DFT results

In dangling bond (back-bonded to two P and one O) near the HfO₂/In-terminated InP(001) interface, 0.9 Å into the InP from interface 2, the lower cation-terminated (001) face of InP against HfO2, total charge +1, reaction: In-H → bare In + H in a nearby bond by HISS (remark: one path at one site in one model; an end point may not be fully relaxed; the products have a lower arrangement; not checked against measurements) → final-state energy vs. neutral passivated site plus a hole at EV of InP -0.48 eV